First-principles data

MgSSeZn [P3m1] | DFT-r2SCAN | B/G ratio 2.57 | longitudinal wave speed c_L 5.01 km/s | shear sound velocity 2.54 km/s | mean sound speed 2.84 km/s | Θ_D 299 K | lower limit of lattice thermal conductivity 0.70 W/m·K
MnO₈Ta₂Zn₂ [C2/c] | r2SCAN+U | size of the spin moment per manganese atom with spin-orbit interaction included 4.24 μB